Calculated properties

Compound	Symmetry	System	Method	Remark	Result
bare Cu(110) surface	-	Cl atom (in ClMoO2; bonded to Mo, and to Cu of the surface) of the adsorbed product of the step MoO2Cl2 → MoO2Cl* + Cl*, coverage 0.93 per nm²	r²SCAN+rVV10	not fully relaxed in its magnetic state; the product may have lower forms	d(Cl–Mo) 2.37 Å; length of the Cl-Cu bond to the substrate 2.36 Å; height above the topmost non-hydrogen atom of the adsorbate-free surface 2.2 Å
interstitial Nb in a-SiN:H with 20 at.% H	-	mean over cells' lowest sites	r²SCAN+rVV10 on r²SCAN geometries	not checked against measurements; the glass is a bond-switching model; the guest binds to a flaw of the glass in some cells	transition level ε(3+/2+) measured from the VBM 0.59 eV
aqueous conversion of [Fe(C6H6NO6)(H2O)2] (distorted octahedral, sextet, ligand bound by 1 amine N and 3 carboxyl O) to [Fe(C6H6NO6)(H2O)] (trigonal bipyramidal, sextet, ligand bound by 1 amine N and 3 carboxyl O)	-	balanced by liquid water; ligand, in any protonation state: nitrilotriacetate	PBE0-D3(BJ)/SMD//B3LYP-D4 with no outer waters	not checked against measurements	standard-state Gibbs free energy change (25 °C) 9.8 kJ mol⁻¹
NH2/NH-terminated β-Si3N4(0001) (6.0 and 6.0 nm⁻², respectively)	-	reaction N-Zr(NH2)2(NMe2)* + NH3 → N-Zr(NH2)3* + HNMe2 (co-reactant's ligand exchange; following N-H* + Zr(NMe2)4 → N-Zr(NMe2)3* + HNMe2 and then N-Zr(NMe2)3* + NH3 → N-Zr(NH2)(NMe2)2* + HNMe2 and then N-Zr(NH2)(NMe2)2* + NH3 → N-Zr(NH2)2(NMe2)* + HNMe2; the grafted Zr is bonded to one N, one NH and one NH2 of the surface), 1.50 nm² cell	r²SCAN+rVV10	charges from the smooth valence density	Bader atomic charge on the reacting Zr centre at the saddle point 2.49 e; Bader atomic charge on the reacting H centre at the saddle point 0.49 e
corundum (Al2O3)	-	pair made of a nitrogen dopant on an oxygen site and an oxygen vacancy (N_O–V_O), net spin 1 μB at charge +2 and 0 μB at charge +1, in a metastable form at charge +2	HISS	such barriers missed their lab check, and real ones can be far lower	classical hole-capture energy barrier from the crossing of the configuration-coordinate curves, initial charge +1 0.09 eV; non-radiative hole-capture barrier by Marcus theory, starting from charge state +1 0.07 eV
amorphous In-Ga-Zn oxide (In:Ga:Zn = 2:1:2)	-	O atom (bonded to 2 Ga and 1 Zn; 2.36 Å from the defect) at an O vacancy (charge +2; the missing O was bonded to 2 In and 1 Ga; nearest metals Ga at 2.0 Å, In at 2.4 Å, In at 2.4 Å, Zn at 3.1 Å and Ga at 3.3 Å)	HSE06 on r²SCAN geometries	such values missed their lab check; a learned potential made the glass	nuclear quadrupole coupling constant C_Q of ¹⁷O 5.42 MHz
HfSi2 (hafnium silicide)	Cmcm, No. 63	(110) cleavage, C49 structure, axes c < a < b, cut between atomic planes 0.70 Å apart, with Si outermost on both sides	r2SCAN	r2SCAN probably overstates the clean faces' magnetism	decohesion stress at 1.4 Å opening without atomic relaxation 16.2 GPa; decohesion stress at 1.9 Å opening without atomic relaxation 9.47 GPa; decohesion stress at 2.6 Å opening without atomic relaxation 3.22 GPa; decohesion stress at 3.6 Å opening without atomic relaxation 0.90 GPa
BaZrO3 perovskite with 1 Mg on Zr sites and 1 oxygen vacancy per 8 f.u.	-	lowest arrangement found, stress-free, space group P4mm	r²SCAN+rVV10	not checked against measurements; its symmetry isn't settled	largest deviation of O from its ideal lattice site 0.18 Å
the reaction cyclo[CH(O)CHCHCHCHCH]* → C6H6* + O* on Rh(100)	-	-	r²SCAN+rVV10//rev-vdW-DF2	not checked against measurements	ΔE_rxn (species adsorbed separately) -1.25 eV
pristine Au(111) surface	-	reaction Ti(NMe2)4 → Ti(NMe2)3* + NMe2* (dissociative adsorption), 1.16 nm² cell	RPBE//r²SCAN+rVV10	r2SCAN+rVV10 missed its lab check on barriers; a lower path may exist	barrier height referenced to the adsorbed state 0.76 eV; transition-state energy relative to the separated reactants 2.45 eV; activation energy of the reverse reaction 0.21 eV; effective energy barrier (largest climb from any state to any later state on the path) 2.45 eV
rhombohedral LaAlO3	R-3c, No. 167	pair made of a fluorine dopant on an oxygen site and a lanthanum vacancy (F_O–V_La), in its lowest form at each charge	HSEsol	rough, as the host's stress is far from linear; not checked against measurements	relaxation volume in charge state -1 with the Fermi level at the valence band maximum -0.3 Å^3; relaxation volume at charge -1, Fermi level at the bottom of the conduction band 1.4 Å^3
alpha-quartz SiO2	P3_221, No. 154	pair made of a carbon dopant on an oxygen site and a copper interstitial defect (C_O–Cu_i), net spin 1 μB at charge +2 and 2 μB at charge +1	DD-r²SCAN	may be a broken-symmetry spin state; the spin is unsure	transition level ε(2+/+) measured from the VBM 2.87 eV; transition level ε(2+/+) measured down from the CBM 7.71 eV
CaF2(111)	-	top Ca atom (originally bonded to 7 F) carrying 1 TMEDA (TMEDA = tetramethylethylenediamine), 1.52 nm² cell	r²SCAN+rVV10	-	Bader charge of the Ca atom 1.69 e; Q_Bader(ligands, total) 0.04 e; Ca atom outward displacement 0.12 Å; minimum Ca-surface bond length 2.32 Å; number of bonds still linking the Ca atom to the surface 7
vacancy-compensated Eu-doped Pca2₁ ZrO2, Eu on 12.5% of cation sites and vacancies on 3.12% of O sites	-	stress-free, one quasi-random Zr28Eu4O62 cell, single domain, axis 1 the long one and 3 along the polarization as counted from fluorite	LDA	not checked against measurements; a more distorted form of the stress-free polar phase is lower; functionals disagree widely	piezoelectric stress coefficient e33 -0.43 C m⁻²
MgO (magnesium oxide)	-	pair made of a titanium dopant on a magnesium site and a magnesium vacancy (Ti_Mg–V_Mg), charge -1, spin 1/2, about Cs symmetry, nucleus: O with 5 Mg at 2.11 to 2.16 Å and 1 Ti at 2.14 Å, 2.14 Å from the atom with the most spin	HSE06	-	¹⁷O HFC principal value A_ii (lowest in magnitude) -0.18 MHz; ¹⁷O A-tensor eigenvalue of intermediate magnitude 1.61 MHz; largest-magnitude principal value of the ¹⁷O hyperfine tensor 2.22 MHz; core correction A_1c to the ¹⁷O Fermi-contact hyperfine coupling -0.34 MHz
the reaction Co(acac)2* → Co(CH3C(O)CHC(CH2)O)(acac)* + H* on Co/Si-terminated CoSi(100) precovered with 3.8 I per nm²	-	1.56 nm² cell, acac: acetylacetonate	RPBE//rev-vdW-DF2	a pose with a barely broken bond is lower; an adsorbed state may be short-lived; the barrier may be too high, as the path starts above the reactants' lowest state; the search may have missed a lower arrangement of the layer; the reactant is unbound in this method, so this means little	reaction barrier measured from the adsorbed reactant 2.15 eV
pristine Ru(0001)	-	band of the wag of CH2 bonded to O and Ru (one mode per cell) at the reacting site after the step OMe* → H2C=O* + H* (earlier: OMe is adsorbed alone), 1.0 nm² cell	r²SCAN+rVV10	the product may have lower forms	assigned motion's contribution to the vibrational band 75 %
GaN(0001) with 75% of the surface Ga atoms terminated by NH2 and 25% by NH3, after replacement of 5.7 NH2/nm² with Br	-	reaction NH2(surface) + 1/2 Br2(g) → Br(surface) + 1/2 N2(g) + H2(g), 1.05 nm² cell	HSE06//r²SCAN+rVV10	not checked against measurements; a rebuilt layer, which a real surface needn't reach; the polar slab has an unscreened field	average reaction energy from zero to this coverage -0.40 eV
H/Si0.5Ge0.5(100)-(2×1) with two H per dimer, one on each atom	-	Zn atom (in CH3Zn; bonded to C, and to Ge of the surface) of reacted ZnMe2 (split into CH3Zn (on Ge) and CH3 (on Si)), coverage 0.82 per nm²	r²SCAN+rVV10	one random arrangement of the alloy; other products may be lower	d(Zn–C) 1.92 Å; length of the Zn-Ge bond to the substrate 2.36 Å; height above the topmost non-hydrogen atom of the adsorbate-free surface 2.4 Å
ZnO (zinc oxide)	-	lead dopant on a zinc site (Pb_Zn), charge +1, spin 1/2, about C3v symmetry	PBEsol on HSE06 geometries	-	sum of O atomic spin populations 0.75 electrons; sum of Pb atomic spin populations 0.18 electrons; sum of Zn atomic spin populations 0.06 electrons
N interstitial near the SiO2/Si3N4 interface	-	1.1 Å into the amorphous SiO2 from interface 2, bonded to 1 N + 1 Si at charge +1, bonded to 3 Si at charge -3	HSE06	one site in one model	spin-only total magnetic moment of the supercell, charge state 0 1 μB; shortest bond length of the N atom, to O, charge state 0 1.306 Å; q_IAO(N), charge state 0 -0.31 e; max. Hirshfeld spin per atom (N, q = 0) 0.55 μB
the aqueous cleavage of the Si-Si bond of SiF3-SiH2OH (a cluster model of silicon) by HF2⁻	-	3 further explicit waters, etchant at 1 mol/L, associative path	ωB97M-V/C-PCM//B3LYP-D4	this method missed its lab check	largest free energy barrier at 25 °C measured from the reactants or any preceding minimum 51.3 kJ mol⁻¹; decadic logarithm of the Eyring–Polanyi rate per bond in s⁻¹ at 25 °C with etchant at 1 mol dm⁻³ 3.8
CHCCHCC* → CHCCHC* + C* on Ir(100)	-	-	rev-vdW-DF2	this method missed its lab check	reaction barrier measured from the adsorbed reactant 1.21 eV
aqueous-phase reaction between SiF3(NHBH2) and H3PO4 giving SiF3(OP(O)(OH)2) and BH2(NH2)	-	undissociated molecules at 1 mol/L in pure water, no explicit solvent	DLPNO-CCSD(T)/CBS//B3LYP-D4 plus ωB97M-V/SMD solvation	checked against only a few measurements	Δ_rG(25 °C) -32.2 kJ mol⁻¹
CH3CH(CH3)OH* dissociation to CH3C(CH3)OH* + H* on CH2CHCHCH2/Mo(110) with 1.8 CH2CHCHCH2 species/nm²	-	1.12 nm² cell	RPBE//rev-vdW-DF2	the layer has a lower arrangement that the search missed; any barrier to entering the layer is left out	transition-state energy referenced to the vapor-phase reactant 1.33 eV
a-GaZnO (Ga:Zn = 1:5)	-	Zn atom (with a share of the trapped electrons; neighbours O at 1.97, 2.02 and 2.02 Å; nearest metal Zn at 2.32 Å; 2.17 Å from the defect) at an O vacancy holding one H (charge -1; as H on metal; the missing O was bonded to 5 Zn; nearest metals Zn at 2.0 Å, Zn at 2.0 Å, Zn at 2.2 Å, Zn at 2.4 Å and Zn at 2.5 Å)	r2SCAN	not checked against measurements; a learned potential made the glass; it may ionize in a larger cell; metals trap two of the electrons, and in HSE06 such forms are almost never as stable as charge +1; without the cell's charged background, about 0.2 eV higher per unit of positive charge; with the core hole its sign may differ	Zn 1s XPS binding energy shift (initial-state approximation) referenced to the mean of all Zn sites in the defect-free film 0.34 eV; Zn 1s binding energy shift in the initial-state approximation, relative to the same atom without the defect -0.07 eV
Si dangling bond (backed by three Si) with added H near the interface of HfO2/SiO2 on Si(001)	-	0.7 Å into the Si from interface 4, the lower (001) face of Si against SiO2	r2SCAN	one site in one model; a lower structure may be missing; the same calculation in HSE06 missed its lab check	binding energy (positive = bound) relative to interstitial H located 6.5 Å into the Si, with the Fermi level at the Si valence band maximum 2.01 eV; E_b (relative to H_i at 6.5 Å depth in Si, E_F = E_V + E_g/2 of Si, positive if bound) 2.39 eV; E_b (relative to H_i at 6.5 Å depth in Si, E_F = E_C of Si, positive if bound) 2.15 eV
a-InGaZnO (In:Ga:Zn = 2:1:3)	-	O atom (bonded to 2 In and 2 Zn; to 2 In and 1 Zn without the defect; 2.78 Å from the defect) at interstitial H (charge -1; as a hydroxyl; nearest metals Zn at 2.2 Å, In at 2.4 Å, In at 2.6 Å, Zn at 2.7 Å and Zn at 2.8 Å)	HSE06 on r²SCAN geometries	such values missed their lab check; a learned potential made the glass; it may ionize in a larger cell; metals trap two of the electrons, and in HSE06 such forms are almost never as stable as charge +1	nuclear quadrupole coupling constant C_Q of ¹⁷O 3.38 MHz
GaAs (gallium arsenide)	-	pair made of a copper dopant on a gallium site and a nitrogen dopant on an arsenic site (Cu_Ga–N_As), in its lowest form at each charge	HSE06	the spin is unsure	transition level ε(0/-) measured from the VBM 0.12 eV; pressure dependence of the (0/-1) level above E_V, d(E_T − E_V)/dP -1 meV/GPa; pressure coefficient of the (0/-1) transition level relative to the conduction band, as depth below the CBM 119 meV/GPa
amorphous Ga-Zn oxide (Ga:Zn = 1:1)	-	O atom (bonded to 1 Ga and 2 Zn; 3.08 Å from the defect) at interstitial H (charge -1; as H on metal; nearest metals Zn at 1.7 Å, Zn at 1.7 Å, Zn at 3.2 Å, Ga at 3.3 Å and Ga at 3.3 Å)	HSE06 on r²SCAN geometries	such values missed their lab check; a learned potential made the glass; usually not the lowest form at this charge	nuclear quadrupole coupling constant C_Q of ¹⁷O 5.37 MHz
TiAl3	I4/mmm	D022 structure, in tension along [100], other stresses relaxed	RPBE	the same calculation in r2SCAN missed its lab check	ideal tensile strength (first maximum of the true stress) 16.0 GPa
clean m-HfO2(001)	-	surface O atom (bonded to Hf, and to C of the adsorbate; 0.2 Å above the adsorbate-free surface's top heavy atom) beside intact adsorbed hexafluoroacetylacetone (enol), coverage 0.95 per nm²	PBEsol ΔSCF on r²SCAN+rVV10 geometries	its lab check passed, but had no case like this; the surface is metastable, as it has a lower form; at best metastable, as a reacted form is lower; a bond of the surface opens	O 1s core-level binding energy (CLBE, from the surface's pre-adsorption vacuum level, aligned to one measured peak) 537.09 eV; O 1s BE shift from the substrate signal 0.91 eV